We ran RPBE on the Co2Au4Al2Si(001) surface [I4/mmm, #139] (slab: large) and found that its COOH adsorption energy (RPBE) is 0.20 eV, its HCOO adsorption energy (RPBE) is 0.09 eV and its COOH adsorption energy minus HCOO adsorption energy using the RPBE functional is 0.11 eV.